Task: estimate the DFT (LDA) result for trigonal Ga2Ag2Se3Te (space group P3m1).
Answer: mean atomic volume 26 Å³ per atom

Task: estimate the DFT-PBEsol result for AuSb4 (space group C2/c).
Answer: mean atomic volume 26 Å³ per atom

Task: estimate the CHGNet 0.3.0 (machine-learned potential) result for hexagonal MoFe2 (space group P6_3/mmc) (-1% uniaxial strain along [11-20]).
Answer: mean atomic volume 12 Å³ per atom

Task: estimate the DFT-PBEsol result for tetragonal TiHfPb2O6 (space group P4/mmm).
Answer: mean atomic volume 13 Å³ per atom